Calculated properties

Formula & Space group & Case & Method & Remark & Result \\
\hline
amorphous In-Ga oxide (In:Ga = 1:5) & - & Ga atom (with a share of the trapped electrons; neighbours O at 1.91, 1.92 and 1.96 Å; nearest metal Ga at 2.57 Å; 1.44 Å from the defect) at an O vacancy (charge 0; the missing O was bonded to 3 Ga; nearest metals Ga at 1.4 Å, Ga at 1.5 Å, Ga at 2.3 Å, Ga at 2.7 Å and Ga at 3.4 Å) & r²SCAN ΔSCF & not checked against measurements; a learned potential made the glass; includes a lasting rearrangement of the glass & XPS chemical shift ΔE$_b$ of the Ga 2p level relative to its mean in the defect-free film 0.02 eV \\
ZnGaInO$_4$ & P2/m & substitutional Si on the Ga site, Ga and Zn ordered in rows, charge +1, atom: Ga with 5 O at 1.87 to 2.09 Å, 3.3 Å from the defect & HSE06 ΔSCF on r²SCAN geometries & such values missed their lab check, which had only other elements & Ga 2p core-level shift relative to the perfect crystal 0.57 eV \\
amorphous Ga-Zn-O with Ga:Zn = 1:1 & - & Ga atom (with a share of the trapped electrons; neighbours O at 1.84, 1.85 and 1.98 Å; nearest metal Ga at 2.51 Å; 1.45 Å from the defect) at an O vacancy (charge 0; the missing O was bonded to 2 Ga and 2 Zn; nearest metals Ga at 1.4 Å, Ga at 1.6 Å, Zn at 2.3 Å, Zn at 2.8 Å and Zn at 2.9 Å) & r²SCAN ΔSCF & not checked against measurements; a learned potential made the glass & XPS chemical shift ΔE$_b$ of the Ga 2p level relative to its mean in the defect-free film -0.10 eV \\
amorphous Ga2O3 & - & Ga atom (with a share of the trapped electrons; neighbours O at 1.86, 1.92 and 1.94 Å; nearest metal Ga at 2.41 Å; 2.48 Å from the defect) at interstitial H (charge -1; as a hydroxyl; nearest metals Ga at 2.5 Å, Ga at 2.6 Å, Ga at 2.6 Å, Ga at 2.7 Å and Ga at 3.0 Å) & LAK ΔSCF on r²SCAN geometries & not checked against measurements; a learned potential made the glass; metals trap two of the electrons, and in HSE06 such forms are almost never as stable as charge +1; without the cell's charged background, about 0.2 eV higher per unit of positive charge & XPS chemical shift ΔE$_b$ of the Ga 2p level relative to its mean in the defect-free film -0.50 eV \\
amorphous In-Ga-Zn oxide (In:Ga:Zn = 1:4:1) & - & Ga atom (neighbours O at 1.83, 1.86 and 1.89 Å; H at 1.56 Å; nearest metal Zn at 2.99 Å; 1.56 Å from the defect) at interstitial H (charge -1; as H on metal; nearest metals Ga at 1.6 Å, Ga at 2.5 Å, In at 2.7 Å, Ga at 2.9 Å and Ga at 3.4 Å) & r²SCAN ΔSCF & not checked against measurements; a learned potential made the glass; usually not the lowest form at this charge; without the cell's charged background, about 0.2 eV higher per unit of positive charge & XPS chemical shift ΔE$_b$ of the Ga 2p level relative to its mean in the defect-free film -0.38 eV \\
a-InGaZnO (In:Ga:Zn = 2:1:1) & - & Ga atom (with a share of the trapped electrons; neighbours O at 2.01, 2.04, 2.05 and 2.13 Å; nearest metal Zn at 2.69 Å; 1.56 Å from the defect) at an O vacancy (charge 0; the missing O was bonded to 2 Ga and 1 Zn; nearest metals Zn at 1.5 Å, Ga at 1.6 Å, Ga at 2.3 Å, Ga at 2.5 Å and Ga at 3.4 Å) & HSE06 ΔSCF on r²SCAN geometries & not checked against measurements; a learned potential made the glass & XPS chemical shift ΔE$_b$ of the Ga 2p level relative to its mean in the defect-free film -0.38 eV \\
a-InGaZnO (In:Ga:Zn = 1:2:1) & - & Ga atom (neighbours O at 1.83, 1.87 and 1.90 Å; H at 1.55 Å; nearest metal Ga at 3.16 Å; 1.55 Å from the defect) at an O vacancy holding two H (charge 0; as two H on metals; the missing O was bonded to 1 In, 2 Ga and 1 Zn; nearest metals Ga at 1.8 Å, Ga at 2.1 Å, In at 2.1 Å, Zn at 2.6 Å and Zn at 3.6 Å) & r²SCAN ΔSCF & not checked against measurements; a learned potential made the glass & XPS chemical shift ΔE$_b$ of the Ga 2p level relative to its mean in the defect-free film -0.39 eV \\
a-InGaZnO (In:Ga:Zn = 1:3:2) & - & Ga atom (with a share of the trapped electrons; neighbours O at 1.82, 1.86 and 1.90 Å; nearest metal In at 2.60 Å; 3.54 Å from the defect) at an O vacancy holding one H (charge -1; as H on metal; the missing O was bonded to 1 In, 1 Ga and 1 Zn; nearest metals Zn at 1.8 Å, In at 2.3 Å, Ga at 2.8 Å, Zn at 3.2 Å and Ga at 3.5 Å) & r²SCAN ΔSCF & not checked against measurements; a learned potential made the glass; metals trap two of the electrons, and in HSE06 such forms are almost never as stable as charge +1; includes a lasting rearrangement of the glass; without the cell's charged background, about 0.2 eV higher per unit of positive charge & XPS chemical shift ΔE$_b$ of the Ga 2p level relative to its mean in the defect-free film -0.40 eV \\
a-InGaZnO (In:Ga:Zn = 1:1:2) & - & nearest metal to an H on metal at an O vacancy holding one H (charge +1) & HSE06 ΔSCF on r²SCAN geometries & not checked against measurements; a learned potential made the glass; without the cell's charged background, about 0.2 eV higher per unit of positive charge; some sites include a lasting rearrangement of the glass & average Ga 2p binding energy shift for 5 sites occupied by Ga, with respect to the Ga average in the defect-free film 0.32 eV; Ga 2p BE shift vs. the defect-free film's Ga mean (lowest of 5 Ga sites) 0.02 eV; Ga 2p binding energy minus its mean over Ga atoms in the defect-free film, highest of 5 sites where the atom in question is Ga 0.66 eV; average Zn 2p binding energy shift for 9 sites occupied by Zn, with respect to the Zn average in the defect-free film 0.30 eV; Zn 2p BE shift vs. the defect-free film's Zn mean (lowest of 9 Zn sites) -0.30 eV; Zn 2p binding energy minus its mean over Zn atoms in the defect-free film, highest of 9 sites where the atom in question is Zn 0.58 eV \\
amorphous Ga-Zn-O with Ga:Zn = 2:1 & - & Ga atom (with a share of the trapped electrons; neighbours O at 1.94, 1.94 and 2.23 Å; H at 1.76 Å; nearest metal Ga at 2.50 Å; 1.74 Å from the defect) at an O vacancy holding one H (charge -1; as H on metal; the missing O was bonded to 2 Ga and 2 Zn; nearest metals Ga at 1.1 Å, Ga at 1.7 Å, Zn at 2.5 Å, Ga at 3.2 Å and Zn at 3.4 Å) & HSE06 ΔSCF on r²SCAN geometries & not checked against measurements; a learned potential made the glass; metals trap two of the electrons, and in HSE06 such forms are almost never as stable as charge +1; includes a lasting rearrangement of the glass; without the cell's charged background, about 0.2 eV higher per unit of positive charge & XPS chemical shift ΔE$_b$ of the Ga 2p level relative to its mean in the defect-free film -0.45 eV \\
amorphous In-Ga-Zn oxide (In:Ga:Zn = 1:1:4) & - & Ga atom (neighbours O at 1.83, 1.85, 1.86 and 1.87 Å; nearest metal Ga at 2.99 Å), defect-free, quenched sample 3 & HSE06 ΔSCF on r²SCAN geometries & not checked against measurements; a learned potential made the glass & XPS chemical shift ΔE$_b$ of the Ga 2p level relative to its mean in the defect-free film -0.04 eV \\
amorphous In-Ga-Zn oxide (In:Ga:Zn = 3:1:2) & - & Ga atom (neighbours O at 1.83, 1.92, 1.93, 1.98 and 2.17 Å; nearest metal In at 3.09 Å), defect-free, quenched sample 4 & LAK ΔSCF on r²SCAN geometries & not checked against measurements; a learned potential made the glass & XPS chemical shift ΔE$_b$ of the Ga 2p level relative to its mean in the defect-free film 0.03 eV \\